First-principles data

Intact adsorbed MeSO3H on amorphous SiO2 with 4.1 OH per nm² (coverage 0.69 per nm²) was studied in r2SCAN on r2SCAN+rVV10 geometries (remark: one small patch, and a learned potential made the glass; the surface is metastable, as it has a lower form), where its vacuum-level shift upon adsorption (vs. the adsorbate-free surface) equals 0.32 eV.